DFT results

TASK run on an O vacancy with 2 N in place of 2 O beside it near the interface of amorphous HfO2 on amorphous SiO2, 1.2 Å into the amorphous HfO2 from interface 1 (remark: one site in one model; involves a charge at which two N have bonded as N2 or its anion; the defect moves or rebonds away from this site; a nearby site is lower; a lower state of another sort isn't counted; an unsure charge correction; the same calculation in HSE06 missed its lab check) finished: E_t − E_v (+5/0), a-HfO₂ = 1.87 eV